VMo3Te5S3 in Pm, no. 6 by r2SCAN+rVV10+SOC → density of states within about 0.4 eV of the Fermi level 0.399 states/eV per atom
WTiMo2Te8 in Cm, Bi substituting for Te (site 2 of 4), 1 in 16 by DFT (r2SCAN) (remark: doubtful: the average over energy may be far from the value at the Fermi level itself, and can even change the other way) → density of states within about 0.4 eV of the Fermi level 0.373 states/eV per atom
Si4CGe3 in Cm, no. 8 by GFN1-xTB (tight binding) → density of states within about 0.4 eV of the Fermi level 0.091 states/eV per atom
Ti3Co3SiGe2 in P-6, no. 174 by DFT (r2SCAN) → density of states within about 0.4 eV of the Fermi level 0.613 states/eV per atom, spin polarisation near the Fermi level 3.83 %, largest spin moment on one atom 0.668 μB
Ag2CuAl2 in Immm, neutral Cu-on-Al antisite, 35-atom cell by DFT (r2SCAN) → density of states within about 0.4 eV of the Fermi level 0.288 states/eV per atom
CaCuP in P63/mmc, Ge substituting for P, 1 in 8 by DFT (PBEsol) → density of states within about 0.4 eV of the Fermi level 0.153 states/eV per atom
AuCu3Sn4 in P-3m1, no. 164 by DFT (r2SCAN) → density of states within about 0.4 eV of the Fermi level 0.316 states/eV per atom
BaTi2As2O in P4/mmm, no. 123, Hf_{Ti} defect, 1 of 8 replaced by DFT (PBEsol) → density of states within about 0.4 eV of the Fermi level 0.585 states/eV per atom
TiZr3SSe7 in P3m1, neutral Se vacancy (site 1 of 7), 36-atom cell by GFN1-xTB (tight binding) (remark: doubtful: it relaxed to a cell whose proportions differ from the given one's by over 8%) → density of states within about 0.4 eV of the Fermi level 0.796 states/eV per atom
ordered In0.5Ga0.5As0.5Sb0.5 in R3m, no. 160, Ge_{Sb} defect, 1 of 7 replaced by DFT (r2SCAN) → density of states within about 0.4 eV of the Fermi level 0.131 states/eV per atom
CuPt-type GaAs0.5Sb0.5, neutral As_{Sb} defect, supercell of 28 atoms by DFT (PBEsol) → density of states within about 0.4 eV of the Fermi level 0.039 states/eV per atom
NbWS2TeSe, sheet by PBEsol+SOC (remark: doubtful) → density of states within about 0.4 eV of the Fermi level 0.505 states/eV per atom